Relaxed structures from a DFT study of interstitial Cl near the interface of amorphous HfO2 on amorphous InGaZn4O7

They can include metastable forms and reference structures, such as a clean host or a free molecule. Learned potentials proposed many of the starting structures, and made any amorphous part.

A periodic cell (ClGa11Hf40In11O157Zn44, charge +1), relaxed in r2SCAN:
264
Lattice="11 0 0 0 11 0 0 0 26.5684" pbc="T T T"
Cl 7.358 8.483 0.154
O 3.022 6.496 0.595
O 10.959 7.162 0.591
In 1.543 2.549 0.831
Zn 7.911 6.261 1.036
O 9.735 9.624 1.106
Zn 0.195 10.841 1.113
Zn 6.132 1.988 1.202
O 6.209 5.386 1.314
Zn 3.009 8.423 1.37
O 1.393 4.514 1.455
O 1.924 9.979 1.5
O 5.698 10.18 1.517
In 7.927 10.537 1.663
Zn 4.494 6.026 1.921
O 10.924 1.649 2.034
O 5.205 0.461 2.051
Zn 3.264 0.055 2.328
Zn 10.185 8.015 2.254
O 7.844 1.463 2.39
O 2.639 1.881 2.507
O 8.536 7.059 2.645
O 5.485 3.115 2.657
O 8.922 4.136 2.683
Ga 9.36 2.38 2.792
Zn 6.926 4.296 2.813
O 4.197 7.738 2.868
Zn 1.516 5.193 3.204
Zn 5.517 8.953 3.297
O 3.52 5.388 3.582
Zn 1.008 1.909 3.737
In 3.771 3.241 3.726
O 0.178 6.501 3.702
O 7.134 9.908 3.686
O 10.287 9.166 4.025
O 4.098 10.424 4.091
Zn 5.826 0.48 4.206
In 9.092 5.73 4.155
O 1.75 3.569 4.45
O 10.02 1.889 4.543
O 2.223 8.35 4.622
O 7.144 4.891 4.682
Ga 3.59 6.968 4.658
Ga 0.449 7.933 4.822
Zn 8.325 8.919 4.839
Zn 10.263 10.966 4.776
O 1.36 0.316 5.111
O 5.001 2.111 5.087
Ga 2.779 10.001 5.245
Zn 6.371 3.387 5.529
O 5.153 7.499 5.537
O 8.319 7.222 5.698
Zn 1.082 4.724 5.911
O 10.085 4.982 5.895
Zn 9.606 3.088 6.135
Zn 6.549 6.193 6.103
O 2.483 6.109 6.224
O 8.968 10.398 6.155
O 6.078 10.879 6.297
O 0.151 7.911 6.631
Ga 1.244 1.391 6.657
O 7.809 2.44 6.739
Zn 5.41 9.034 6.726
Zn 4.727 1.255 6.789
Ga 7.72 0.527 6.945
O 0.524 3.035 6.933
O 5.386 4.577 6.894
O 3.347 9.478 6.949
O 2.899 1.125 7.423
In 9.493 6.586 7.37
Zn 3.723 5.282 7.526
Zn 10.333 9.574 7.457
Zn 2.023 7.685 7.591
O 0.101 0.377 7.694
O 7.66 5.547 7.993
O 6.354 8.359 8.325
In 6.612 3.68 8.432
O 5.265 2.041 8.5
Ga 2.682 10.484 8.505
Zn 0.666 3.898 8.738
O 7.703 0.288 8.753
O 10.727 5.585 8.75
O 3.482 6.927 8.847
O 9.419 8.406 8.768
O 1.403 9.164 8.812
O 2.634 4.166 8.889
Zn 3.348 2.375 9.213
Zn 4.656 8.379 9.442
Ga 0.245 0.955 9.451
In 6.759 6.48 9.62
O 4.208 10.271 9.619
Zn 5.751 0.59 9.671
O 2.048 0.809 9.847
O 10.679 2.626 9.822
In 7.723 9.369 9.798
O 5.358 4.919 10.026
Zn 8.293 1.37 10.43
O 7.383 3.136 10.409
In 10.956 8.974 10.369
O 10.1 10.913 10.388
In 3.302 5.533 10.463
Ga 10.307 5.933 10.481
O 6.07 8.026 10.848
O 8.453 6.14 10.883
O 4.103 2.103 11.035
O 6.925 0.002 11.109
O 0.574 7.125 11.061
Zn 5.589 3.373 11.365
O 8.952 8.89 11.507
In 3.325 10.996 11.544
Zn 8.432 4.284 11.636
O 10.429 4.565 11.732
Zn 10.772 2.64 11.786
O 1.576 9.799 11.911
O 2.296 4.597 12.072
O 3.723 6.915 12.079
Zn 2.076 7.964 12.18
O 9.084 1.619 12.306
Zn 9.399 10.652 12.268
Zn 2.749 2.67 12.395
Zn 8.308 7.406 12.548
Ga 5.175 7.968 12.574
O 4.718 9.756 12.587
O 1.022 1.816 12.966
Zn 6.386 10.791 12.957
Zn 0.568 5.448 13.085
O 5.132 4.017 13.159
O 6.554 7.038 13.403
O 3.701 0.949 13.454
O 8.168 4.11 13.551
Zn 3.475 5.11 13.619
Zn 1.032 10.868 13.695
O 6.534 1.625 13.789
O 1.384 7.119 13.767
Ga 8.265 2.28 13.879
O 9.551 6.661 13.864
O 10.202 9.973 13.889
Zn 6.468 5.1 13.953
Zn 10.736 8.119 14.339
O 7.167 9.592 14.29
O 2.937 3.208 14.396
O 10.922 4.257 14.626
Zn 4.069 10.264 14.6
Hf 4.795 2.238 14.677
O 4.517 8.209 14.708
O 2.172 9.719 14.862
Hf 1.121 2.679 14.988
O 9.319 1.526 15.188
Hf 9.256 5.244 15.307
O 3.09 5.754 15.425
Hf 2.573 7.714 15.402
Hf 8.746 10.307 15.398
Hf 6.506 7.845 15.526
O 0.977 0.843 15.611
O 7.24 5.889 15.592
O 4.75 0.683 16.009
O 5.083 3.769 16.031
O 8.466 8.329 16.113
O 8.164 3.746 16.203
O 0.638 7.919 16.152
O 7.529 0.454 16.552
O 10.252 9.972 16.658
O 1.816 3.287 16.811
Hf 1.304 10.258 16.87
O 5.359 6.569 16.994
O 5.87 9.097 17.021
Hf 3.351 4.629 17.106
O 9.764 5.996 17.089
Hf 8.722 2.068 17.212
O 2.889 8.775 17.161
Hf 6.569 4.712 17.343
Hf 10.111 7.984 17.483
Hf 5.821 0.064 17.662
O 1.914 0.665 18.119
O 10.229 3.489 18.051
Hf 4.446 7.926 18.166
O 10.122 1.006 18.306
O 7.226 2.864 18.315
O 2.936 6.226 18.303
Hf 0.874 2.278 18.531
O 4.855 4.277 18.479
O 7.652 5.836 18.73
O 0.374 9.313 18.673
O 8.737 8.666 18.905
O 7.449 0.264 19.022
O 4.666 9.891 18.956
O 5.062 1.494 19.193
O 2.266 3.8 19.205
Hf 9.55 5.099 19.154
O 0.181 6.704 19.213
Hf 9.315 10.6 19.586
O 5.561 7.369 19.802
Hf 1.787 5.675 20.044
Hf 4.143 3.236 20.061
Hf 7.614 7.609 20.193
Hf 7.171 1.986 20.285
O 8.609 3.633 20.386
Hf 1.056 8.839 20.444
O 0.553 1.996 20.534
O 2.676 7.555 20.614
Hf 4.323 10.991 20.554
O 2.364 10.335 20.692
O 10.886 4.644 20.772
O 8.936 1.126 20.85
O 8.986 6.409 20.855
O 5.867 3.426 21.065
O 10.817 10.364 21.08
O 3.286 1.702 21.154
O 3.487 4.953 21.204
O 8.332 9.497 21.309
O 6.127 0.53 21.428
Hf 9.941 2.748 21.602
Hf 4.633 7.358 21.65
O 4.747 9.409 21.792
Hf 1.536 0.796 21.904
O 6.71 7.876 22.078
O 10.887 7.952 22.069
O 1.344 5.909 22.316
Hf 10.158 5.874 22.415
Hf 6.656 9.965 22.575
O 7.819 2.505 22.666
O 5.587 5.877 22.72
O 1.587 3.09 22.91
Hf 6.486 4.059 22.913
Hf 9.919 9.855 22.92
O 10.767 1.114 23.046
Hf 2.801 4.561 23.108
O 1.358 9.729 23.068
O 8.123 5.473 23.175
O 10.192 3.963 23.283
O 3.501 7.426 23.332
Hf 1.474 7.679 23.484
O 4.523 3.467 23.567
O 8.251 10.841 23.612
O 2.507 0.838 23.752
O 8.756 8.2 23.866
Hf 7.066 6.996 24.003
O 5.67 0.677 24.241
O 5.956 8.923 24.306
O 10.945 6.716 24.508
Hf 7.725 1.547 24.596
Hf 0.367 2.531 24.567
Hf 4.018 1.909 24.824
O 2.436 5.693 24.788
O 7.068 3.575 24.894
O 10.687 9.611 24.895
Hf 1.792 10.431 25.041
Zn 9.049 4.372 25.053
O 9.432 2.194 25.237
O 5.638 6.177 25.287
O 2.123 8.429 25.298
Hf 3.915 7.176 25.383
O 2.313 2.927 25.486
O 8.509 6.195 25.747
Hf 9.777 8.002 25.686
O 10.994 4.155 25.81
Hf 5.506 10.233 25.833
O 3.651 0.074 25.881
O 0.788 0.905 26.056
Zn 5.83 4.422 26.189
O 7.12 0.539 26.395
O 4.958 2.705 26.395
Hf 1.122 5.701 26.407
O 4.466 8.63 26.565

A periodic cell (ClGa11Hf40In11O157Zn44, charge +2, net moment 1 μB), relaxed in r2SCAN:
264
Lattice="11 0 0 0 11 0 0 0 26.5684" pbc="T T T"
O 4.284 8.732 0.245
O 3.054 6.539 0.64
O 0.095 7.14 0.613
In 1.446 2.51 0.856
Cl 6.619 8.27 0.88
O 9.684 9.426 0.932
Zn 7.835 6.077 1.076
Zn 0.143 10.738 1.067
Zn 6.037 1.672 1.293
O 6.141 5.099 1.436
O 5.284 10.83 1.449
O 1.416 4.486 1.471
O 1.87 9.957 1.538
Zn 2.763 8.299 1.555
In 7.937 10.419 1.591
Zn 3.398 0.083 2.011
O 10.923 1.534 2.044
Zn 4.526 6.069 1.961
O 7.938 1.404 2.114
Zn 10.234 7.905 2.264
O 2.69 1.857 2.437
O 8.569 6.973 2.579
O 8.864 4.068 2.68
Ga 9.359 2.321 2.758
Zn 6.87 3.991 2.891
O 4.179 7.772 2.937
O 5.613 2.504 3.007
Zn 5.365 9.257 3.028
Zn 1.518 5.203 3.208
O 7.106 9.965 3.536
O 3.562 5.354 3.599
Zn 1.038 1.835 3.711
O 0.198 6.539 3.683
In 3.726 3.207 3.756
O 4.101 10.628 3.936
O 10.267 9.174 3.957
In 9.007 5.692 4.146
Zn 5.717 0.777 4.247
O 1.676 3.555 4.385
O 9.96 1.869 4.518
O 7.05 4.84 4.663
Ga 3.598 6.994 4.686
O 2.239 8.422 4.663
Zn 10.221 10.958 4.745
Ga 0.455 7.982 4.804
Zn 8.227 8.94 4.753
O 1.353 0.36 5.101
Ga 2.832 10.111 5.144
O 4.716 2.288 5.358
O 8.26 7.234 5.636
Zn 6.238 3.424 5.653
O 5.087 7.481 5.657
Zn 1.033 4.712 5.87
O 10.032 4.997 5.854
Zn 9.555 3.097 6.101
Zn 6.516 6.209 6.099
O 8.918 10.385 6.108
O 2.415 6.102 6.21
O 6.089 10.973 6.173
O 0.094 7.921 6.597
Ga 1.196 1.422 6.653
O 7.774 2.473 6.733
Zn 5.431 9.098 6.683
Ga 7.711 0.563 6.911
Zn 4.641 1.148 6.888
O 0.459 3.065 6.905
O 3.499 9.798 6.854
O 5.396 4.681 6.99
In 9.455 6.607 7.333
Zn 10.283 9.6 7.424
O 2.799 1.247 7.523
Zn 3.684 5.311 7.519
O 0.042 0.401 7.672
Zn 1.846 7.548 7.669
O 7.696 5.55 8.016
O 6.353 8.407 8.294
O 5.257 2.047 8.525
In 6.601 3.692 8.472
Ga 2.668 10.517 8.481
O 7.684 0.302 8.718
Zn 0.644 3.928 8.711
O 10.78 5.666 8.707
O 9.415 8.421 8.746
O 1.409 9.169 8.734
O 3.425 6.949 8.838
O 2.608 4.198 8.893
Zn 3.316 2.403 9.221
Ga 0.224 0.973 9.432
Zn 4.64 8.393 9.378
In 6.761 6.497 9.608
O 4.186 10.281 9.608
Zn 5.732 0.597 9.685
O 10.671 2.65 9.799
In 7.724 9.388 9.77
O 2.003 0.776 9.889
O 5.355 4.944 10.051
In 10.967 8.999 10.34
Zn 8.281 1.383 10.405
O 7.379 3.152 10.428
Ga 10.315 5.962 10.449
O 10.075 10.919 10.354
In 3.293 5.546 10.461
O 6.044 8.04 10.809
O 8.463 6.163 10.869
O 4.077 2.12 11.034
O 0.586 7.153 11.033
O 6.927 0.007 11.092
Zn 5.574 3.381 11.369
O 8.946 8.9 11.488
In 3.302 10.995 11.533
Zn 8.439 4.316 11.632
O 10.438 4.594 11.706
Zn 10.774 2.664 11.762
O 1.556 9.793 11.915
O 2.289 4.607 12.077
O 3.717 6.91 12.092
Zn 2.071 7.964 12.184
Zn 9.4 10.663 12.237
O 9.089 1.632 12.275
Zn 2.737 2.681 12.394
Zn 8.311 7.421 12.54
Ga 5.178 7.971 12.53
O 4.704 9.754 12.58
Zn 6.375 10.79 12.934
O 1.006 1.842 12.969
Zn 0.574 5.452 13.076
O 5.136 4.021 13.166
O 3.686 0.953 13.444
O 6.545 7.049 13.386
O 8.181 4.131 13.552
Zn 3.49 5.136 13.596
Zn 1.029 10.883 13.69
O 6.535 1.626 13.762
Ga 8.261 2.296 13.835
O 1.378 7.127 13.776
Zn 6.479 5.112 13.944
O 9.539 6.689 13.878
O 10.196 9.992 13.868
Zn 10.745 8.144 14.312
O 7.141 9.596 14.282
O 2.939 3.219 14.409
O 10.92 4.285 14.636
Zn 4.069 10.266 14.589
Hf 4.795 2.235 14.655
O 4.506 8.219 14.728
O 2.172 9.735 14.875
Hf 1.118 2.699 14.976
O 9.298 1.54 15.158
Hf 9.268 5.281 15.328
O 3.106 5.768 15.406
Hf 2.572 7.726 15.416
Hf 8.726 10.337 15.354
Hf 6.478 7.852 15.517
O 0.963 0.865 15.605
O 7.239 5.908 15.594
O 4.754 0.681 15.996
O 5.093 3.759 16.016
O 8.45 8.358 16.106
O 8.185 3.78 16.217
O 0.628 7.969 16.152
O 7.526 0.466 16.542
O 10.22 10.024 16.629
O 1.809 3.309 16.819
Hf 1.292 10.276 16.855
Hf 3.379 4.609 17.049
O 5.353 6.557 17.023
O 5.859 9.086 17.022
O 9.805 6.035 17.13
Hf 8.727 2.081 17.177
O 2.888 8.76 17.192
Hf 6.573 4.712 17.345
Hf 10.058 8.048 17.431
Hf 5.825 0.047 17.638
O 1.911 0.688 18.101
O 10.229 3.512 18.055
Hf 4.437 7.903 18.209
O 10.117 1.038 18.298
O 7.221 2.82 18.297
O 2.938 6.184 18.269
Hf 0.883 2.301 18.519
O 4.853 4.243 18.473
O 0.314 9.378 18.637
O 7.655 5.76 18.721
O 8.74 8.642 18.933
O 7.447 0.221 19.012
O 4.687 9.87 18.953
O 5.072 1.477 19.208
Hf 9.517 5.088 19.161
O 2.275 3.763 19.256
O 0.289 6.846 19.381
Hf 9.334 10.597 19.525
O 5.648 7.418 19.86
Hf 1.866 5.676 20.021
Hf 4.161 3.217 20.057
Hf 7.169 1.951 20.25
Hf 7.657 7.704 20.335
O 8.596 3.601 20.378
Hf 1.03 8.729 20.351
O 0.566 1.99 20.542
O 2.783 7.584 20.499
Hf 4.314 10.954 20.53
O 2.364 10.283 20.578
O 8.937 1.083 20.84
O 10.891 4.628 20.752
O 8.971 6.383 20.893
O 10.848 10.339 21.01
O 5.878 3.382 21.09
O 3.585 5.039 21.145
O 3.292 1.658 21.167
O 8.329 9.482 21.334
O 6.143 0.474 21.417
Hf 9.928 2.706 21.585
Hf 4.654 7.367 21.665
Hf 1.551 0.709 21.799
O 4.691 9.42 21.86
O 10.827 7.995 22.117
O 1.364 5.998 22.273
O 6.686 7.926 22.261
Hf 10.242 5.811 22.37
O 7.853 2.471 22.69
Hf 6.534 10.034 22.698
O 5.555 5.85 22.811
Hf 9.935 9.95 22.821
Hf 6.545 4.02 22.928
O 10.799 1.102 22.985
O 1.732 3.35 23.036
O 1.471 9.764 22.989
Hf 3.004 4.766 23.106
O 10.223 3.932 23.248
O 8.124 5.467 23.264
O 3.412 7.27 23.269
Hf 1.42 7.741 23.494
O 8.271 10.851 23.549
O 4.595 3.457 23.615
O 2.355 0.987 23.751
O 8.824 8.171 23.827
Hf 7.001 6.923 24.138
O 5.676 0.498 24.192
Hf 0.497 2.538 24.497
O 0.007 6.658 24.539
O 5.5 8.681 24.526
Hf 7.793 1.505 24.637
Hf 3.964 1.922 24.806
O 10.783 9.482 24.769
O 7.112 3.527 24.925
O 2.588 5.676 24.89
Zn 9.101 4.343 25.041
O 8.012 8.665 24.978
Hf 1.758 10.461 24.975
O 9.505 2.164 25.163
Hf 3.97 7.259 25.349
O 2.244 8.484 25.263
O 5.612 6.079 25.431
O 2.38 2.884 25.612
O 3.578 0.065 25.795
O 0.051 4.104 25.796
O 8.516 6.218 25.83
Hf 9.859 7.942 25.755
Hf 5.437 10.261 25.915
O 0.747 0.864 26.042
Zn 5.817 4.268 26.22
O 7.246 0.238 26.272
O 5.063 2.477 26.402
Hf 1.21 5.645 26.413

A periodic cell (ClGa11Hf40In11O157Zn44, charge +2, net moment 1 μB), relaxed in r2SCAN:
264
Lattice="11 0 0 0 11 0 0 0 26.5684" pbc="T T T"
O 4.473 8.645 0.028
Cl 7.327 8.378 0.193
O 3.044 6.5 0.594
O 10.983 7.098 0.572
In 1.467 2.558 0.821
O 9.771 9.506 1.043
Zn 6.227 1.855 1.133
Zn 7.869 6.079 1.054
Zn 0.16 10.806 1.073
O 6.149 5.151 1.406
Zn 2.978 8.409 1.365
O 4.92 0.257 1.507
O 1.412 4.52 1.459
O 1.858 9.929 1.529
O 5.575 10.083 1.598
In 7.984 10.396 1.647
Zn 4.523 6.084 1.914
O 10.922 1.609 2.037
O 7.913 1.368 2.232
Zn 10.222 7.918 2.239
Zn 3.099 0.057 2.379
O 2.625 1.919 2.499
O 8.542 6.99 2.589
O 8.833 4.072 2.69
Ga 9.351 2.338 2.762
O 5.61 2.512 2.942
Zn 6.835 4.044 2.879
O 4.162 7.771 2.877
Zn 1.511 5.246 3.18
O 3.575 5.377 3.569
Zn 5.462 8.954 3.587
O 7.139 9.888 3.597
Zn 0.978 1.963 3.742
In 3.735 3.262 3.726
O 0.19 6.572 3.677
O 10.263 9.209 4.009
O 4.129 10.591 4.047
In 9.014 5.716 4.138
Zn 5.692 0.86 4.234
O 1.69 3.641 4.407
O 9.988 1.908 4.532
O 7.025 4.918 4.63
Ga 3.553 7.008 4.642
O 2.232 8.456 4.641
Ga 0.455 8.006 4.805
Zn 8.326 8.956 4.814
Zn 10.253 10.996 4.781
O 1.376 0.392 5.111
Ga 2.812 10.107 5.24
O 4.75 2.383 5.339
O 5.158 7.694 5.406
Zn 6.273 3.512 5.668
O 8.263 7.246 5.681
Zn 1.053 4.777 5.879
O 10.048 5.029 5.855
Zn 6.498 6.314 6.035
Zn 9.585 3.132 6.122
O 8.931 10.434 6.142
O 6.066 0.035 6.181
O 2.486 6.164 6.18
O 0.126 7.944 6.609
Ga 1.224 1.456 6.666
O 7.784 2.519 6.727
Zn 5.417 9.163 6.738
Ga 7.706 0.606 6.919
Zn 4.683 1.274 6.889
O 0.5 3.105 6.912
O 3.425 9.647 6.93
O 5.435 4.821 6.974
In 9.473 6.626 7.359
O 2.846 1.209 7.495
Zn 3.693 5.346 7.544
Zn 10.313 9.627 7.453
Zn 1.923 7.669 7.641
O 0.052 0.446 7.671
O 7.751 5.554 8.094
O 6.333 8.418 8.289
O 5.264 2.132 8.533
In 6.623 3.756 8.486
Ga 2.669 10.537 8.518
O 7.652 0.34 8.722
Zn 0.653 3.948 8.729
O 10.782 5.671 8.725
O 9.4 8.45 8.748
O 3.429 6.984 8.84
O 1.37 9.226 8.762
O 2.626 4.22 8.886
Zn 3.314 2.426 9.245
Ga 0.223 0.995 9.44
Zn 4.645 8.415 9.424
In 6.784 6.524 9.645
O 4.196 10.313 9.623
Zn 5.719 0.67 9.716
O 10.674 2.672 9.809
In 7.711 9.426 9.778
O 2.013 0.832 9.883
O 5.363 4.972 10.053
Zn 8.286 1.407 10.422
O 7.385 3.174 10.442
In 10.94 9.015 10.364
O 10.06 10.948 10.35
In 3.299 5.573 10.471
Ga 10.32 5.97 10.466
O 6.066 8.077 10.823
O 8.478 6.179 10.906
O 4.108 2.119 11.036
O 0.584 7.171 11.033
O 6.924 0.039 11.1
Zn 5.586 3.405 11.38
O 8.942 8.923 11.491
In 3.306 0.008 11.553
Zn 8.452 4.325 11.653
O 10.453 4.599 11.716
Zn 10.781 2.671 11.778
O 1.552 9.82 11.905
O 2.313 4.612 12.079
O 3.718 6.963 12.051
Zn 2.066 7.989 12.175
O 9.095 1.645 12.293
Zn 9.396 10.682 12.252
Zn 2.752 2.682 12.405
Zn 8.323 7.443 12.56
Ga 5.177 7.988 12.567
O 4.716 9.775 12.587
Zn 6.386 10.802 12.948
O 1.018 1.841 12.969
Zn 0.572 5.455 13.094
O 5.136 4.026 13.173
O 3.691 0.964 13.45
O 6.554 7.041 13.382
O 8.187 4.126 13.563
Zn 3.482 5.106 13.632
Zn 1.022 10.886 13.7
O 6.541 1.632 13.781
O 1.383 7.128 13.758
Ga 8.27 2.294 13.865
Zn 6.484 5.108 13.947
O 9.55 6.676 13.881
O 10.197 9.985 13.866
Zn 10.742 8.138 14.327
O 7.161 9.583 14.268
O 2.942 3.213 14.415
O 10.926 4.274 14.637
Zn 4.067 10.265 14.597
Hf 4.801 2.232 14.675
O 4.514 8.205 14.696
O 2.17 9.725 14.859
Hf 1.122 2.691 14.993
O 9.314 1.528 15.175
Hf 9.268 5.263 15.332
O 3.091 5.758 15.425
Hf 2.568 7.716 15.396
Hf 8.734 10.315 15.368
Hf 6.496 7.837 15.513
O 0.975 0.852 15.61
O 7.246 5.891 15.595
O 4.753 0.67 15.998
O 5.098 3.76 16.027
O 0.632 7.918 16.145
O 8.459 8.334 16.1
O 8.182 3.757 16.22
O 7.524 0.451 16.535
O 10.245 9.98 16.614
O 1.815 3.292 16.823
Hf 1.299 10.26 16.863
O 5.352 6.541 16.992
O 5.863 9.074 17.006
Hf 3.364 4.615 17.092
O 9.783 6.004 17.136
Hf 8.726 2.056 17.198
O 2.875 8.756 17.167
Hf 6.566 4.689 17.341
Hf 10.083 8.011 17.452
Hf 5.825 0.037 17.65
O 1.924 0.66 18.11
O 10.235 3.478 18.054
Hf 4.436 7.894 18.167
O 10.122 0.996 18.294
O 7.222 2.828 18.305
O 2.938 6.191 18.299
Hf 0.881 2.266 18.53
O 4.854 4.235 18.479
O 7.645 5.8 18.748
O 0.312 9.359 18.653
O 8.723 8.633 18.899
O 4.674 9.854 18.941
O 7.457 0.219 19.003
O 5.065 1.452 19.193
O 2.273 3.754 19.239
Hf 9.539 5.059 19.174
O 0.263 6.797 19.323
Hf 9.339 10.567 19.559
O 5.563 7.329 19.793
Hf 4.148 3.179 20.054
Hf 1.821 5.645 20.052
Hf 7.614 7.554 20.18
Hf 7.172 1.927 20.262
O 8.608 3.586 20.379
Hf 1.018 8.726 20.383
O 0.555 1.947 20.534
Hf 4.312 10.925 20.543
O 2.708 7.527 20.595
O 2.354 10.251 20.649
O 8.94 1.075 20.837
O 10.895 4.612 20.76
O 9.002 6.37 20.858
O 5.872 3.361 21.07
O 10.819 10.29 21.071
O 3.28 1.634 21.154
O 3.545 4.966 21.184
O 8.33 9.435 21.307
O 6.135 0.463 21.409
Hf 9.944 2.694 21.599
Hf 4.635 7.285 21.64
O 4.752 9.347 21.78
Hf 1.528 0.701 21.856
O 6.71 7.789 22.072
O 10.878 7.92 22.095
O 1.365 5.899 22.305
Hf 10.183 5.822 22.412
Hf 6.66 9.892 22.537
O 7.844 2.439 22.672
O 5.561 5.808 22.785
O 1.629 3.163 22.928
Hf 6.5 3.988 22.91
Hf 9.906 9.784 22.897
O 10.767 1.087 23.01
Hf 2.878 4.588 23.1
O 1.398 9.706 23.06
O 8.117 5.402 23.165
O 10.208 3.918 23.277
O 3.502 7.391 23.325
Hf 1.475 7.658 23.486
O 4.541 3.406 23.58
O 8.242 10.759 23.61
O 2.393 0.901 23.766
O 8.74 8.118 23.882
Hf 7.069 6.909 24.007
O 5.682 0.644 24.233
O 5.931 8.844 24.29
Hf 0.44 2.479 24.516
O 10.965 6.65 24.514
Hf 7.761 1.488 24.567
Hf 4.001 1.872 24.834
O 2.496 5.667 24.801
O 7.056 3.494 24.896
O 10.689 9.524 24.86
Hf 1.767 10.398 25.014
Zn 9.087 4.284 25.062
O 9.458 2.16 25.205
O 2.136 8.399 25.3
O 5.647 6.143 25.365
Hf 3.936 7.18 25.38
O 2.354 2.889 25.534
Hf 9.771 7.931 25.695
Hf 5.528 10.182 25.75
O 0.051 4.072 25.824
O 8.511 6.093 25.771
O 3.64 10.984 25.757
O 0.779 0.864 26.054
Zn 5.796 4.351 26.157
O 7.137 0.395 26.387
Hf 1.152 5.662 26.379
O 4.97 2.621 26.454
